First-principles data

Q: What does MACE-MPA-0+D3(BJ) (machine-learned potential) give for orthorhombic AsBi₂K₈Rb₄Sb [Imm2]?
A: The shear sound speed (polycrystalline) is 1.327 km s⁻¹ and the Debye characteristic temperature from elastic data is 126.2 K.

Q: What does r2SCAN give for the (100) face of tetragonal GeIrMg [P4/nmm] (12.2 Å thick film)?
A: The N(E) within ~0.2 eV of E_F is 0.453 states/eV per atom.

Q: What does r2SCAN give for a neutral Co-on-Mn antisite defect (next to 4 Co, 4 Ni and 4 Pt) in monoclinic Co₂Mn₃Ni₅Pt₂ [Pm] (relative to the pure elements, supercell of 24 atoms)?
A: The E_f is 0.7 eV.

In the lab, bulk NTa (ε, hexagonal, P-62m) shows a band gap of 0 eV (a metal, no gap).
Q: What does HSE06 give for the (110) face of tetragonal NTa [I4₁md] (13.3 Å thick film)?
A: The theoretical VBM–CBM gap is 0.8 eV.

Q: What does HSE06 give for Ni2AuSn4 [R-3m] (remark: doubtful: it includes the strain energy of another functional's geometry)?
A: The E_f is -0.2 eV/atom.

Task: estimate the GLLB-SC result for Janus SnSSe [P3m1].
Answer: m_h* (harmonic average over directions) 0.766 m_e

Task: estimate the r2SCAN result for the (110) face of monoclinic Se₄Ti₃ [C2/m] (10.0 Å thick film).
Answer: work function Φ 4.6 eV

Task: estimate the HSE06 result for La substituting for Sr in Sr2Pt3NiAl4 [C222] (1 in 6).
Answer: energy of substitution -0.8 eV

Q: What does PBEsol give for Ge at the Al position (site 3 of 7) in rhombohedral Al₇As₂Sb₅ [R3m] (1 out of 21) (remark: doubtful: it relaxed to a cell whose proportions differ from the given one's by over 8%)?
A: The total magnetic moment per cell is 0.326 Bohr magnetons and the largest single-site spin moment (m_max) is 0.036 Bohr magnetons.

Task: estimate the r2SCAN result for AlB2 [P6/mmm].
Answer: N(E) within ~0.4 eV of E_F 0.100 states/eV per atom

Q: What does HSE06 give for a (110)-oriented film of Fe₂Ge (around 11 Å in thickness)?
A: The total magnetic moment per atom is 1.9 Bohr magnetons per atom.

Task: estimate the rev-vdW-DF2 result for a neutral vacancy on the Rh sublattice (site 3 of 3) in tetragonal AlGe₃La₂Rh₄ [P4̄m2] (30-atom simulation cell).
Answer: N(E) within ~0.4 eV of E_F 0.612 states/eV per atom

Task: estimate the MS-PBEl result for Al substituting for Si (site 2 of 5) in Ge6Si5C [Pmm2] (1 in 20) (remark: doubtful: it includes the strain energy of another functional's geometry).
Answer: energy of substitution -0.3 eV

Q: What does PET-OMat-S (machine-learned potential) give for tetragonal Ca₄PSn [P4/mmm]?
A: The elastic stiffness constant C44 is 17.30 GPa, the Hill-averaged Poisson ratio is 0.234, the longitudinal acoustic velocity (polycrystalline average) is 4.963 km s⁻¹, the shear sound speed (polycrystalline) is 2.925 km s⁻¹ and the Debye characteristic temperature from elastic data is 306.6 K.

Task: estimate the LDA result for monoclinic CoTaTe₂ [P2₁/c] (remark: doubtful: it includes the strain energy of another functional's geometry).
Answer: E_f -0.3 eV/atom

Task: estimate the MGGAC result for tetragonal Pb₃Sn [I4̄2d].
Answer: theoretical VBM–CBM gap 0.0 eV

Q: What does SevenNet-l3i5 (machine-learned potential) give for Mn at the Cr position in cubic Co₇Cr [Fm3̄m] (1 out of 4)?
A: The energy of substitution is 0.0 eV.

Task: estimate the vdW-DF-cx result for Ge2SnF8 [C2/m].
Answer: m_h* (harmonic average over directions) 2.190 m_e

Task: estimate the r2SCAN result for Mg2C [P-3m1].
Answer: V/N 15 A^3/atom

Q: What does SevenNet-0 (machine-learned potential) give for a neutral Ag vacancy in AgInGeSe4 [I-4] (35-atom cell, from the pure elements)?
A: The E_f is 0.6 eV.

Task: estimate the PET-OMAD-S+D3(BJ) (machine-learned potential) result for orthorhombic La₂P₂SSe [Pnma].
Answer: Hill shear modulus 25.67 GPa, modulus of elasticity (Hill average) 66.80 GPa, maximum zone-centre vibrational frequency of the computational cell 399.7 cm^-1, ΔE_mix vs. Pnma LaPS and Pnma LaPSe 16.42 meV/atom, Hill-averaged Poisson ratio 0.301 and longitudinal acoustic velocity (polycrystalline average) 4.044 km s⁻¹

Q: What does HSE12s give for orthorhombic BaCaCdSb₂ [Cmc2₁]?
A: The theoretical VBM–CBM gap is 0.7 eV.

In the lab, undoped HgS (red HgS, P3121) shows a band gap of 2.1 eV.
Q: What does r2SCANh give for Pb substituting for Hg in cinnabar (HgS) [P3221] (1 in 12)?
A: The theoretical widest gap in the density of states around E_F is 1.779 eV and the theoretical electronic gap between occupied and empty levels is 1.779 eV.

Q: What does mBEEF give for the (110) face of tetragonal InSn₂Zr [P4/mmm] (8.2 Å thick film)?
A: The theoretical VBM–CBM gap is 0.0 eV.

Q: What does PET-OMat-S (machine-learned potential) give for orthorhombic GaIrLaY [Amm2]?
A: The lowest optical phonon frequency at Γ (imaginary shown as negative) is 50.40 cm^-1.

Q: What does SevenNet-0 (machine-learned potential) give for orthorhombic Al₂Co₁₆Nb₅Ti [Fmmm]?
A: The shear sound speed (polycrystalline) is 2.537 km s⁻¹ and the Debye characteristic temperature from elastic data is 368.1 K.

Q: What does EAM (force field) give for the (001) face of tetragonal CoNi₄ [I4/m] (3.5 Å thick film)?
A: The γ_surf is 2.0 J/m².

Q: What does vdW-DF3-opt2 give for trigonal CdTe₂Zn [P3m1]?
A: The theoretical widest gap in the density of states around E_F is 0.559 eV and the theoretical electronic gap between occupied and empty levels is 0.559 eV.

Task: estimate the HSE03 result for the (001) face of orthorhombic GeMo₅Nb₆ [Immm] (13.5 Å thick film).
Answer: work function Φ 4.8 eV

Task: estimate the PBEsol result for a neutral vacancy on the Cu sublattice (site 2 of 2) in monoclinic Al₂CuYb [C2/m] (36-atom simulation cell).
Answer: mean outward displacement of first-shell atoms from the defect site -0.063 Å and maximum host-atom displacement Δr_max 0.092 Å

Experimentally, bulk Al2O3 (phase not stated) has a band gap of 8.8 eV.
Task: estimate the SCAN+rVV10 result for the (100) face of orthorhombic Al₂O₃ [Cmc2₁] (19.4 Å thick film).
Answer: theoretical VBM–CBM gap 2.2 eV

Task: estimate the r2SCAN+D3(BJ) result for a neutral Li interstitial in Zr2VS4Te2 [Cm] (27-atom cell, from the pure elements).
Answer: E_f -2.6 eV